DFT results

| Crystal | Symmetry | System | Method | Remark | Result |
|---|---|---|---|---|---|
| reaction Co(iPr-amd)* → Co* + iPr-amd* on Al/Co-terminated CoAl(110) | - | iPr-amd: N,N'-diisopropylacetamidinate | harmonic transition-state theory on RPBE//rev-vdW-DF2 | may include the slab's own magnetism; the program warned about an electronic state | log10(k_rev/s⁻¹) at 300 °C, per site at unit coverages 13.1 |
| free pair of neutral cadmium and platinum atoms | - | best candidate found for the electronic ground state | scalar-relativistic r2SCAN | - | ε_HOMO(R = 0.4 Å) -4.68 eV; ε_HOMO(R = 0.45 Å) -5.25 eV; ε_HOMO(R = 0.5 Å) -5.93 eV; ε_HOMO(R = 0.6 Å) -6.29 eV; ε_HOMO(R = 0.7 Å) -6.29 eV; ε_HOMO(R = 0.8 Å) -6.46 eV |
| single iridium atom on free-standing graphene with a C monovacancy under a 6% biaxial tensile strain | - | relaxed adsorbed position, 71 atoms per periodic cell of the sheet | r2SCAN+rVV10 | - | Φ (atom side) 4.54 eV |
| silicon | - | complex of a substitutional zinc dopant and the fluorine interstitial, charge 0, spin 1/2, about Cs symmetry, nucleus: Si with 3 Si at 2.32 to 2.34 Å and 1 Zn at 2.51 Å, with the most spin | PBEsol on HSE06 geometries | - | integrated spin magnetization in the atom's Voronoi volume 0.198 electrons |
| bare Mo(110) | - | MoOCl4 adsorbed on a full inhibitor layer of trimethoxy(propyl)silane (bound by Si(nPr)(OMe)3 → SiC5H13O2* + CH2O* + ½ H2; 2.0 per nm²), less one molecule per cell,, 1.54 nm² cell | transition-state theory on rev-vdW-DF2//r2SCAN+rVV10 | not checked against measurements; its electronic state is in doubt; with estimated vibrations | activation energy of non-dissociative desorption at 400 °C (Arrhenius) 6.06 eV; log10(k_des/s⁻¹) for molecular desorption at 250 °C -40.9; log10(k_des/s⁻¹) for molecular desorption at 400 °C -27.8; log10(k_des/s⁻¹) for molecular desorption at 550 °C -19.6 |
| surface-chlorinated monoclinic HfO2(-111) (Cl coverage: 9.2 atoms/nm²) | - | reaction HfI2* + 2 Cl* → Hf vacancy + HfCl2I2(g) at a top Hf atom (originally bonded to 4 O and 3 Cl), periodic surface cell, 1.31 nm² in area | rev-vdW-DF2//r2SCAN+rVV10 | not checked against measurements; includes the strain of a crowded layer; may include a rearrangement of the surface | etch product desorption energy 1.12 eV |
| tungsten cluster (n = 4) on a bare GaN(10-10) substrate | - | best structure from the search, no reaction with the substrate | DFT-PBEsol | the same calculation in r2SCAN+rVV10 missed its lab check; rests on an intact structure that is metastable against reacting with the surface; the flat form isn't level | Eb/n relative to isolated adatoms (positive = attractive) 1.32 eV; single-atom removal energy, referenced to an isolated adatom on the surface 2.11 eV; E_f/atom, referenced to the bulk metal 2.90 eV; per-atom atomisation energy of the adsorbed cluster into gas-phase atoms, leaving the clean slab 6.25 eV; energy required to break up into separate 2- and 2-atom clusters on the surface 2.28 eV |
| t-phase ZrO2 (P42/nmc) with 6.25% Be (cation-site basis) and 3.12% compensating O vacancies (O-site basis) | - | σ = 0, single SQS configuration, Zr30Be2O62 | r2SCAN+rVV10 | - | crystallographic density 5.851 g/cm3; effective frequency of the polar phonons 237 1/cm |
| zinc-blende InP | F-43m | O on P's site, charge 0, spin 1/2, about Td symmetry, nucleus: P with 4 In at 2.56 Å, 10.22 Å from the atom with the most spin, mean of 4 alike | hybrid DFT (HSE06) | the isotropic part lacks core polarization | ³¹P HFC Axx (principal value of smallest magnitude) 3.57 MHz; ³¹P hyperfine parameter Ayy (principal value of intermediate magnitude) 3.57 MHz; ³¹P A-tensor principal component of greatest magnitude 3.79 MHz |
| clean α-Al2O3(0001) | - | surface Al atom (bonded to 3 O, and to C of the adsorbate; 0.4 Å above the adsorbate-free surface's top heavy atom) beside intact adsorbed GaEt3, surface concentration Γ = 0.73 nm⁻² | HSE06 ΔSCF on r2SCAN+rVV10 geometries | its lab check passed, but had no case like this; its calibration, in a metal, may not carry over; at best metastable, as a reacted form is lower | Al 2p3/2 XPS binding energy referred to the vacuum level of the surface before adsorption and calibrated to a single measured peak 78.30 eV |
| porous organosilica glass (SiCOH) with Me/Si = 2/3 (simulation cell: Si27C18O45H54) | - | reaction Si-O + H2 → Si-H + H-O of one molecule with one Si-O bond, at one Si–O–Si linkage of 136°, 1.62 Å breaking bond selected for a low-energy saddle point, target Si bonded to 3 O and 1 C, leaving O to 2 Si | PBE0-D3(BJ) on r2SCAN+rVV10 geometries | not checked against measurements; the glass is a bond-switching model | E(pre-reaction complex) − E(empty glass) − E(free molecule) -0.12 eV |
| AlN | P63mc | ordered alloy with Mn on 1 of 8 Al sites, wurtzite structure, neutral Al7MnN8 cell of symmetry P3m1, in tension along [0001], other stresses relaxed | DFT (r2SCAN) | on a k-mesh that may miss the band edges | theoretical band gap at 0% tensile strain (highest occupied to lowest unoccupied level, zero if the solute adds carriers) 0.00 eV; theoretical band gap at 1% tensile strain (highest occupied to lowest unoccupied level, zero if the solute adds carriers) 0.00 eV; theoretical band gap at 2.5% tensile strain (highest occupied to lowest unoccupied level, zero if the solute adds carriers) 0.00 eV; theoretical band gap at 5% tensile strain (highest occupied to lowest unoccupied level, zero if the solute adds carriers) 0.00 eV; theoretical band gap at 7.5% tensile strain (highest occupied to lowest unoccupied level, zero if the solute adds carriers) 0.00 eV; theoretical band gap at 10% tensile strain (highest occupied to lowest unoccupied level, zero if the solute adds carriers) 0.00 eV |
| bare TiN(100) | - | surface Ti atom (bonded to 5 N, and to 2 C of the adsorbate; 0.1 Å below the adsorbate-free surface's top heavy atom; one of 2 alike) beside intact adsorbed pyridine, coverage 0.86 per nm² | r2SCAN ΔSCF on r2SCAN+rVV10 geometries | its lab check passed, but had no case like this | Ti 2p3/2 BE shift from the substrate signal 0.13 eV; initial-state term of ΔEB(Ti 2p3/2) relative to the substrate line 0.21 eV; Ti 2p3/2 XPS shift due to final-state effects, measured from the substrate's own peak -0.08 eV |
| rutile titanium dioxide | - | hydrogen interstitial, charge +1, Cs symmetry, local vibrational mode: the 2nd highest of 2, a bend or wag of H across its bond to O | DFT (r2SCAN) | the perfect host has unstable modes in r2SCAN | harmonic wavenumber 1052 1/cm; harmonic vibrational frequency with ¹⁸O substituted for ¹⁶O at an O site 0.98 Å from the defect H atom 1050 1/cm |
| product adduct in the gas-phase ligand-exchange reaction of HfI4 with Si2H6 to give HfHI3 and SiH3SiH2I | - | spin multiplicity 1 | ωB97M-V//ωB97X-D3(BJ) | not checked against measurements | relative enthalpy at 298 K (vs. separated reactants) 72.4 kJ/mol |
| gas-phase dissociative ionization e⁻ + SbPhCl2 → SbPhCl⁺ + Cl + 2 e⁻ | - | - | B2GP-PLYP-D3(BJ)//ωB97X-D3(BJ) | not checked against measurements | 0 K thermochemical limit for the reaction 10.67 eV |